DFT results

scission of surface-bound CH3CH(CH3)NCHCO into surface-bound CH3CH(CH3)NCH and CO on Ni(111) was studied in rev-vdW-DF2, where its transition-state C–C bond length for the bond being broken equals 1.67 angstrom, its imaginary frequency of the transition state (magnitude, rigid slab) equals 364 cm⁻¹, its net atomic Bader charges summed over the adsorbate in the transition state equals -0.64 e and its ZPE correction to the forward barrier equals -0.05 eV.
NCCN(ads) → 2 CN(ads) on Mo(110) was studied in rev-vdW-DF2, where its transition-state C–C bond length for the bond being broken equals 1.93 angstrom, its imaginary frequency of the transition state (magnitude, rigid slab) equals 336 cm⁻¹, its net atomic Bader charges summed over the adsorbate in the transition state equals -2.35 e and its ZPE correction to the forward barrier equals -0.05 eV.
the reaction cyclo[C(CCO)CCHCHCH]* → cyclo[C(C)CCHCHCH]* + CO* on Rh(211) was studied in rev-vdW-DF2, where its transition-state C–C bond length for the bond being broken equals 1.85 angstrom, its imaginary frequency of the transition state (magnitude, rigid slab) equals 426 cm⁻¹, its net atomic Bader charges summed over the adsorbate in the transition state equals -0.88 e and its ZPE correction to the forward barrier equals -0.05 eV.
the reaction CH2C(CH)CH2* → CH2CCH2* + CH* on Si-terminated tetragonal WSi2(112) was studied in rev-vdW-DF2 (remark: the barrier may be too low, as DFT didn't follow the whole path), where its transition-state C–C bond length for the bond being broken equals 2.22 angstrom, its imaginary frequency of the transition state (magnitude, rigid slab) equals 115 cm⁻¹, its net atomic Bader charges summed over the adsorbate in the transition state equals -2.95 e and its ZPE correction to the forward barrier equals -0.11 eV.